tetragonal perovskite BaTiO3 by HSEsol → theoretical electronic band gap 3.25 eV [experiment: band gap 3.3 eV (perovskite, approximate)]
Ga2SeS [R3m], +3.38% shear strain between [1-100] and [0001] by DFT-PBE → theoretical electronic band gap 1.13 eV